DFT results

HSE06 gives vanadium incorporated on the Si sublattice in 3C-SiC (F-43m, cubic) (most stable geometry for each charge state) (remark: a charge isn't stable at this strain; not checked against measurements) a charge transition level ε(0/-1) relative to the VBM at -2% biaxial strain in the (001) plane, most favorable defect orientation of 2.158 eV.